{"compound": "InSe", "system": "2D sheet", "method": "HSE06@PBE", "valence band maximum below the vacuum level [eV]": 6.35}